Simulation summary

V₃In₁₂PtO₂₈ (#1)
functional: r²SCAN
formation energy: -1.85 eV per atom

LaRh2Sn (P63/mmc)
functional: r²SCAN
density: 9.10 g/cm³
energy above competing phases: 39 meV/atom
cohesive energy: 5.28 eV/atom
states at Fermi level: 0.56 per eV per atom

ZnCdS₂ (#115)
functional: the study of doping limits (r2SCAN, against HSE06's band edges)
n-type doping limit below the conduction-band bottom: -0.41 eV
p-type doping limit above the valence-band top: -0.08 eV
higher doping limit: -0.08 eV

Pt₃La₂Si (#26)
functional: r²SCAN
density: 11.56 g/cm³
energy above competing phases: 68 meV/atom
cohesive energy: 6.11 eV/atom
states at Fermi level: 0.45 per eV per atom